Calculated properties

According to r²SCAN, Mo5 Nb1 Ti2 (space group P4_2/mmc, No. 131) has a density of 8.735 g/cm³, a mean distance to the nearest neighbour of 2.741 Å, a lattice constant a of 6.334 Å and a lattice constant c of 6.335 Å.
At the r²SCAN level, Co6 Ga6 Mn1 (space group Immm, No. 71) shows a density of 8.021 g/cm³, a mean distance to the nearest neighbour of 2.500 Å, a lattice constant a of 4.893 Å, a lattice constant b of 8.276 Å, a lattice constant c of 8.456 Å and a mean distance from the Co site to its 10 nearest neighbours of 2.489 Å.